First-principles data

According to HSE06, Ni_Ti in tetragonal lead titanium oxide (space group P4mm) (remark: this charge state isn't settled) has a distance from the Ni atom to its nearest neighbour, O (charge +1) of 1.89 Å, a displacement of the Ni atom from the lattice site (charge +1) of 0.21 Å, a distance from the Ni atom to its nearest neighbour, O (charge -1) of 1.80 Å, a displacement of the Ni atom from the lattice site (charge -1) of 0.02 Å, a distance from the Ni atom to its nearest neighbour, O (charge -2) of 1.99 Å and a displacement of the Ni atom from the lattice site (charge -2) of 0.02 Å.
At the HSE06 level, Ni_i in zircon-type hafnium orthosilicate shows a distance from the Ni atom to its nearest neighbour, O (charge +3) of 1.81 Å, a distance from the Ni atom to its nearest neighbour, O (charge +2) of 1.92 Å, a distance from the Ni atom to its nearest neighbour, O (charge +1) of 1.90 Å, a distance from the Ni atom to its nearest neighbour, O (charge 0) of 1.86 Å, a distance from the Ni atom to its nearest neighbour, O (charge -2) of 1.95 Å and a distance from the Ni atom to its nearest neighbour, O (charge -4) of 2.06 Å.
According to r2SCAN, Ni_Si in zirconium orthosilicate (space group I41/amd) has a distance from the Ni atom to its nearest neighbour, O (charge -1) of 1.79 Å, a displacement of the Ni atom from the lattice site (charge -1) of 0.00 Å, a distance from the Ni atom to its nearest neighbour, O (charge -2) of 1.84 Å, a displacement of the Ni atom from the lattice site (charge -2) of 0.12 Å, a distance from the Ni atom to its nearest neighbour, O (charge -3) of 1.87 Å and a displacement of the Ni atom from the lattice site (charge -3) of 0.05 Å.
According to DD-RSH-CAM, Ni_Mg in normal spinel magnesium aluminum oxide (remark: this charge state isn't settled) has a distance from the Ni atom to its nearest neighbour, O (charge -1) of 1.99 Å and a displacement of the Ni atom from the lattice site (charge -1) of 0.13 Å.